At the PBEsol level, La<sub>2</sub>PdAl<sub>2</sub> (space group C2/m, monoclinic) shows a density of states N(E) averaged over approximately E<sub>F</sub> ± 0.2 eV of 0.772 states/eV per atom, a modulus of rigidity (Hill average) of 22.10 GPa, a modulus of elasticity (Hill average) of 58.88 GPa, a Poisson's ratio ν<sub>H</sub> in the Hill approximation of 0.332, a longitudinal acoustic velocity (polycrystalline average) of 3.744 km s⁻¹ and an aggregate shear-wave velocity V<sub>S</sub> of 1.877 km s⁻¹.